Simulation summary

rev-vdW-DF2 predicts that Nb substituting for one W atom at a depth of 1.5 Å in W(100) has a vertical position of Nb above the clean surface's outermost atoms of -1.44 Å, an off-site displacement of Nb of 0.03 Å, a Nb–W NN distance of 2.54 Å, a partial charge on Nb from Bader analysis of 0.66 e and a largest atomic displacement in the host lattice of 0.07 Å.